DFT results

At the MACE-MPA-0 (machine-learned potential) level, MgGeAsP in P-4, tetragonal (2 + 2 superlattice) shows a polycrystalline shear modulus in the Voigt-Reuss-Hill approximation of 21.26 GPa, a polycrystalline Young's modulus (Hill) of 57.30 GPa, a Poisson's ratio (Hill) of 0.347, a polycrystalline longitudinal elastic wave velocity vl of 5.080 km s⁻¹, a speed of sound (shear waves, polycrystal) of 2.457 km s⁻¹ and a ΘD (elastic) of 285.4 K.

At the PBEsol level, thorium nitride chloride in P4/nmm, tetragonal shows a polycrystalline shear modulus in the Voigt-Reuss-Hill approximation of 46.73 GPa, a polycrystalline Young's modulus (Hill) of 120.3 GPa, an elastic modulus C11 of 188.3 GPa, an elastic modulus C12 of 61.12 GPa, an elastic modulus C13 of 63.53 GPa and an elastic modulus C33 of 115.4 GPa.

At the MACE-MPA-0 (machine-learned potential) level, MgSeO in R3m shows a polycrystalline shear modulus in the Voigt-Reuss-Hill approximation of 20.07 GPa, a polycrystalline Young's modulus (Hill) of 56.05 GPa, an elastic modulus C11 of 137.6 GPa, an elastic modulus C12 of 107.6 GPa, an elastic modulus C13 of 44.63 GPa and an elastic modulus C33 of 149.9 GPa.

According to MACE-MPA-0 (machine-learned potential), PdPtGeSi in P21 (2 + 2 superlattice) has a polycrystalline shear modulus in the Voigt-Reuss-Hill approximation of 50.46 GPa and a polycrystalline Young's modulus (Hill) of 135.6 GPa.

According to MACE-MPA-0 (machine-learned potential), IrPtCo2Si4 in Pm, monoclinic (1 + 1 superlattice) has a polycrystalline shear modulus in the Voigt-Reuss-Hill approximation of 85.73 GPa, a polycrystalline Young's modulus (Hill) of 222.9 GPa and a frequency of the highest optical mode at Γ in the computed cell of 402.0 cm⁻¹.

According to PET-OMat-S (machine-learned potential), NbW2CrAsP in P4mm, tetragonal (1 + 1 superlattice) has a polycrystalline shear modulus in the Voigt-Reuss-Hill approximation of 111.8 GPa, a polycrystalline Young's modulus (Hill) of 279.7 GPa, an elastic modulus C11 of 343.3 GPa, an elastic modulus C12 of 146.5 GPa, an elastic modulus C13 of 96.05 GPa and an elastic modulus C33 of 327.0 GPa.

According to PET-OMat-S (machine-learned potential), In2MnNi in P4/mmm, tetragonal has a polycrystalline shear modulus in the Voigt-Reuss-Hill approximation of 34.28 GPa, a polycrystalline Young's modulus (Hill) of 89.31 GPa, an elastic modulus C11 of 102.9 GPa, an elastic modulus C12 of 52.30 GPa, an elastic modulus C13 of 67.10 GPa and an elastic modulus C33 of 101.7 GPa.

At the PET-OMAD-S (machine-learned potential) level, Li2Cu2TiS4 in Cm, monoclinic (2 + 2 superlattice) shows a polycrystalline shear modulus in the Voigt-Reuss-Hill approximation of 22.37 GPa, a polycrystalline Young's modulus (Hill) of 58.36 GPa, a Poisson's ratio (Hill) of 0.305, a polycrystalline longitudinal elastic wave velocity vl of 4.936 km s⁻¹, a speed of sound (shear waves, polycrystal) of 2.616 km s⁻¹ and a ΘD (elastic) of 332.8 K.

At the MACE-MPA-0 (machine-learned potential) level, PdRuNi2Ge2Si2 in Pm, monoclinic (1 + 1 superlattice) shows a polycrystalline shear modulus in the Voigt-Reuss-Hill approximation of 66.38 GPa, a polycrystalline Young's modulus (Hill) of 173.6 GPa and a frequency of the highest optical mode at Γ in the computed cell of 365.6 cm⁻¹.

At the PET-OMat-S (machine-learned potential) level, AlW2 in Fmmm shows a polycrystalline shear modulus in the Voigt-Reuss-Hill approximation of 88.42 GPa, a polycrystalline Young's modulus (Hill) of 232.9 GPa and a frequency of the highest optical mode at Γ in the computed cell of 342.9 cm⁻¹.

At the PET-OMat-S (machine-learned potential) level, LaThAg4 in P6/mmm, hexagonal (2 + 2 superlattice) shows a polycrystalline shear modulus in the Voigt-Reuss-Hill approximation of 23.23 GPa, a polycrystalline Young's modulus (Hill) of 62.17 GPa, an elastic modulus C11 of 116.3 GPa, an elastic modulus C12 of 66.96 GPa, an elastic modulus C13 of 42.77 GPa and an elastic modulus C33 of 70.66 GPa.

According to MACE-MPA-0 (machine-learned potential), Mg3Sn3S4Se2 in P2/m (1 + 1 superlattice) has a polycrystalline shear modulus in the Voigt-Reuss-Hill approximation of 20.92 GPa, a polycrystalline Young's modulus (Hill) of 54.00 GPa, a Poisson's ratio (Hill) of 0.290, a polycrystalline longitudinal elastic wave velocity vl of 4.088 km s⁻¹, a speed of sound (shear waves, polycrystal) of 2.222 km s⁻¹ and a ΘD (elastic) of 258.2 K.